Task: estimate the PET-OMat-S (machine-learned potential) result for A-type Lu$_{2}$O$_{3}$ (P-3m1) (+0.75% equibiaxial strain in (0001)).
Answer: lowest zone-center optical phonon frequency (negative if imaginary) 101.0 cm^-1

Task: estimate the GFN1-xTB (tight binding) result for orthorhombic GeSi$_{2}$ (Imm2) (+0.8% equibiaxial strain in (001)).
Answer: lowest zone-center optical phonon frequency (negative if imaginary) 87.43 cm^-1

Task: estimate the GGA-PBE result for tetragonal HfGeO$_{4}$ (P-4m2).
Answer: lowest zone-center optical phonon frequency (negative if imaginary) 30.59 cm^-1

Q: What does MACE-MPA-0 (machine-learned potential) give for tetragonal ordered Hf$_{0.4}$Zr$_{0.6}$S$_{2}$ (I4/mmm)?
A: The lowest zone-center optical phonon frequency (negative if imaginary) is -69.93 cm^-1.

Task: estimate the PET-MAD-S 1.6 (machine-learned potential) result for trigonal In$_{3}$Al$_{3}$As$_{2}$Sb$_{4}$ (P3m1).
Answer: lowest zone-center optical phonon frequency (negative if imaginary) 27.02 cm^-1

Task: estimate the GGA-PBE result for trigonal CdHgZnS$_{3}$ (P3m1) ((0001) plane strained biaxially by +2%, remaining dimensions unchanged).
Answer: lowest zone-center optical phonon frequency (negative if imaginary) 32.97 cm^-1

Q: What does MACE-MPA-0 (machine-learned potential) give for tetragonal CoAgAl$_{2}$ (P4/mmm) (-1% strain applied along the [001] axis)?
A: The lowest zone-center optical phonon frequency (negative if imaginary) is 86.18 cm^-1.

Q: What does PET-OMat-S (machine-learned potential) give for monoclinic Pt$_{2}$NiZn (C2/m)?
A: The lowest zone-center optical phonon frequency (negative if imaginary) is 103.1 cm^-1.

Q: What does GGA-PBEsol give for orthorhombic ordered Mg$_{0.75}$Zn$_{0.25}$O (Cmmm)?
A: The lowest zone-center optical phonon frequency (negative if imaginary) is 155.0 cm^-1.

Q: What does MACE-MPA-0 (machine-learned potential) give for trigonal ordered ZnSe$_{0.5}$Te$_{0.5}$ (P3m1) (applied [1-100]–[0001] shear of +4.5%)?
A: The lowest zone-center optical phonon frequency (negative if imaginary) is 46.19 cm^-1.

Q: What does GFN1-xTB (tight binding) give for orthorhombic AlB$_{3}$N$_{3}$P (Pmm2)?
A: The lowest zone-center optical phonon frequency (negative if imaginary) is -243.3 cm^-1.

Task: estimate the GGA-PBE result for orthorhombic Ti$_{3}$VSi$_{2}$Ge$_{2}$ (Pmmm) (under an applied pressure of 8 GPa).
Answer: lowest zone-center optical phonon frequency (negative if imaginary) 71.04 cm^-1